Computed values

## BiBO3 (bismuth orthoborate) in P6322
HSE06+D3 results
magnetic moment per atom: 0.00 μ_B/atom

## Mn2MoO5 in I41/amd
r2SCAN+U+rVV10 results
maximum on-site magnetic moment: 4.20 μ_B
μ_0M_s: 0.00 T
energy advantage of parallel spin alignment over the best alternative arrangement: -37.9 meV per magnetic atom

## CsKAuP in Ama2
HSE06 hybrid DFT results
calculated minimum direct band gap: 1.66 eV

## CuAl2Cl7 in P-421m
r2SCAN+rVV10 results
E_form: -1.55 eV/atom

## MnTiO3 (manganese titanate) in R3c
r2SCAN+U+rVV10 results
E_form: -2.81 eV/atom
measured: MnTiO3 (R-3): formation enthalpy = -1355.6 kJ/mol (298 K)

## TiS (titanium monosulfide) in Pm-3m
DFT (PBE) results
E_form: -1.11 eV/atom
measured: TiS (P63/mmc): formation enthalpy = -65 kcal/mol (298 K)

## TlNi3CoO8 in R-3m
r2SCAN+rVV10 results
rigidity modulus: 33 GPa
E: 87 GPa

## TmAgTe2 in P3m1
r2SCAN+rVV10 results
ρ: 7.19 g/cm3
energy above the convex hull of competing phases: 37 meV atom⁻¹
measured: density = 7.93 g/cm³ (trigonal, CuScS2 type, X-ray)

## Ba3Zn2S5 in P21/m
r2SCAN meta-GGA results
volume: 26.4 Å³ per atom

## Ni3GaSb in P-6m2
r2SCAN meta-GGA results
magnetic moment per atom: 0.00 μ_B/atom

## joegoldsteinite (manganese thiochromite)
r2SCAN meta-GGA results
calculated minimum direct band gap: 1.48 eV

## CoZrBr6 in R3
r2SCAN+U results
volume: 31.1 Å³ per atom